DFT results

When TaSbO5 (I4mm, No. 107) (pressure: 15 GPa) is calculated with DFT-PBEsol, the change in volume is -11.46 %.
We ran DFT (LDA) on LiC (Immm, No. 71) ((100) in-plane biaxial strain of -0.75%) and found that its hole mass (harmonic mean over directions) is 1.768 m_e, its energy relative to the unstrained cell is 0.623 meV/atom and its mean in-plane stress, positive in tension is -1.159 GPa.
When LiAuF6 (R-3, No. 148) ((0001) in-plane biaxial strain of -1.6%) is calculated with SevenNet-0 (machine-learned potential), the lowest optical phonon at the zone centre (negative if imaginary) is 91.43 cm⁻¹.
When Y3Ge6N11 (P4bm, No. 100) is calculated with DFT-PBEsol, the lattice constant a is 10.23 Å, the lattice constant c is 5.097 Å, the density is 5.331 g/cm³, the mean distance to the nearest neighbour is 1.902 Å, the shortest distance from N to its first shell of neighbours is 1.779 Å and the longest distance from N to its first shell of neighbours is 1.866 Å.
We ran PBE+U on Sr2Mn6O13 (C2/m, No. 12) and found that its theoretical gap between filled and empty bands at the mesh's k-points, which can be wider than the band gap (0 if under 0.1 eV) is 0.00 eV.
When NaAu3O2 (P-3m1, No. 164) is calculated with MACE-MPA-0 (machine-learned potential), the volume is 23 Å³/atom.
When BaPbZr2O6 (Amm2) (+1.5% biaxial strain in the (001) plane) is calculated with AM05, the mean electron effective mass is 0.80 m_e.
When Zn5S3SeTe (R3m, No. 160) ((0001) in-plane biaxial strain of -3.6%) is calculated with MACE-MPA-0 (machine-learned potential), the volume is 22 Å³/atom.
We ran DFT-PBE on SnTaSe4 (P-3m1, No. 164) (remark: doubtful) and found that its density of states within about 0.4 eV of the Fermi level is 0.553 states/eV per atom.
When Sc2MgHfO6 (R-3) (at 3 GPa) is calculated with DFT-PBE (remark: doubtful), the mean electron effective mass is 1.38 m_e.
When BaSrTi2O6 (P4/mmm, No. 123) ((001) in-plane biaxial strain of +3%) is calculated with DFT-PBEsol, the strain normal to the (001) plane is -1.744 %.
We ran MACE-MPA-0 (machine-learned potential) on Co2Ag (I4/mmm, No. 139) ((001) in-plane biaxial strain of -1.2%) and found that its energy relative to the unstrained cell is 0.889 meV/atom and its mean in-plane stress, positive in tension is -0.864 GPa.
When ZnGeN2 (P3m1, No. 156) ((10-10) in-plane biaxial strain of +2.4%) is calculated with DFT-PBE, the lattice constant c is 5.488 Å, the density is 5.569 g/cm³, the mean distance to the nearest neighbour is 1.901 Å, the shortest distance from Zn to its first shell of neighbours is 2.001 Å, the longest distance from Zn to its first shell of neighbours is 2.190 Å and the strain normal to the (10-10) plane is -1.537 %.
We ran GW (G0W0@LDA) on rhombohedral BaTiO3 (R3m) and found that its theoretical smallest direct gap is 4.321 eV. When BaTiO3 (P4mm) is measured, the smallest direct gap is 3.05 eV (298 K, optical absorption).
We ran DFT-PBE on RuCu4Al10 (R-3m, No. 166) ((0001) in-plane biaxial strain of +1.6%) and found that its density of states within about 0.4 eV of the Fermi level is 0.341 states/eV per atom.
We ran DFT (r2SCAN) on TaNb2Co3 (P4/mmm) (no spin) and found that its density of states within about 0.4 eV of the Fermi level is 1.004 states/eV per atom.
We ran MACE-MPA-0 (machine-learned potential) on Cd4SSe3 (Cm, No. 8) and found that its volume is 29 Å³/atom.
When wurtzite AlN (P63mc) (+0.5% biaxial strain in the (0001) plane) is calculated with DFT-PBEsol, the lattice constant a is 3.129 Å, the lattice constant c is 4.968 Å, the density is 3.231 g/cm³, the mean distance to the nearest neighbour is 1.897 Å, the shortest distance from Al to its first shell of neighbours is 1.897 Å and the longest distance from Al to its first shell of neighbours is 1.905 Å. Experiment gives unstrained AlN (P63mc) a density of 3.3 g/cm³ (ceramic, AlN > 97%). Experiment gives unstrained AlN (wurtzite, P63mc) a = 3.112 Å (300 K).
We ran DFT (r2SCAN) on CdSn4S2Te3 (I4mm, No. 107) (pressure: 1 GPa) and found that its lattice constant a is 4.280 Å, its lattice constant c is 30.96 Å, its density is 6.056 g/cm³, its mean distance to the nearest neighbour is 2.856 Å and its mean distance from the Cd site to its first shell of neighbours is 2.686 Å.
We ran PET-OMat-S (machine-learned potential) on LiMg2Mn3O8 (R3m, No. 160) (pressure: 15 GPa) and found that its volume is 10 Å³/atom.
We ran PBE+D4 on In6GaSb2As5 (R3m) and found that its volume is 30 Å³/atom.
When PtNi3 (C2/m, No. 12) is calculated with DFT-PBE, the density of states within about 0.2 eV of the Fermi level is 1.571 states/eV per atom, the spin polarisation near the Fermi level is -72.77 % and the largest spin moment on one atom is 0.741 μB.
We ran DFT (r2SCAN) on a sheet of GeCrTe3 (+4% biaxial strain in its plane) and found that its largest spin moment on one atom is 3.093 μB.
We ran PET-OMAD-S (machine-learned potential) on MgZr2N3Cl (P4/mmm, No. 123) and found that its lowest optical phonon at the zone centre (negative if imaginary) is 85.91 cm⁻¹.